rubidium hexafluoromanganate(IV) (Rb2MnF6) in Fm-3m, +1.6% biaxial strain parallel to (111)
functional: HSEsol
magnetic moment: 0.33 μB per atom